We ran r2SCAN+rVV10 on the P4/nmm BiOCl(001)/P42/mnm MoO2(100) interface (remark: this method missed its lab check) and found that its total (electronic + ionic) out-of-plane dielectric constant of the film is 11.8.

When the F-43m InSb(111)A/R-3 ZnTiO3(0001) heterointerface is calculated with r2SCAN+rVV10 with HSE06 band edges, the valence band lineup (film measured from the substrate) is 3.62 eV and the conduction band lineup (film measured from the substrate) is -1.05 eV.

When the junction between SiGe (Ge content 56.25%) and Si0.8125Ge0.125Sn0.0625, (001) orientation, at the in-plane lattice constant of Si0.75Ge0.25 is calculated with HSE06 with spin–orbit coupling, the conduction band lineup (second layer measured from the first layer) is -0.175 eV, the valence band lineup (first layer measured from the second layer) is 0.203 eV, the theoretical bandgap of the first layer is 0.854 eV and the theoretical bandgap of the second layer is 0.883 eV.

We ran r²SCAN on W-for-Ti substitution at the TiSi2(010)/Si(001) interface, TiSi2 in the C54 phase (0.67 x 10^14 cm^-2) (remark: the contact is strongly strained; an idealized interface; this method failed its lab check) and found that its E_seg (bulk C54-TiSi2 → interface) is 0.08 eV.

When C2/m Al2O3(100) on Pnma SrRuO3(010) is calculated with r2SCAN+rVV10 (remark: an idealized interface; this method failed its lab check), the relaxed-ion inverse interface capacitance is 2.0 m²/F and the ΔEOT in the static (relaxed-ion) limit is 0.7 Å.

When monolayer SnSe on Ta2Se is calculated with r2SCAN+rVV10 with HSE06 band edges (remark: this method failed a lab check: a barrier's change between two contacts, against spectra), the Schottky barrier to the conduction band is 0.622 eV and the Schottky barrier to the valence band is 0.923 eV.

We ran r2SCAN+rVV10 with HSE06 band edges on a Fddd TiGe2(111) contact on Cc Cu2SiS3(010) (remark: this method failed a lab check: a barrier's change between two metals on one substrate) and found that its Schottky barrier to the conduction band is 1.69 eV and its Schottky barrier to the valence band is 0.81 eV.

When a Pt3Te4/Ge(111) stack is calculated with r²SCAN, the interfacial energy is -0.09 J/m^2.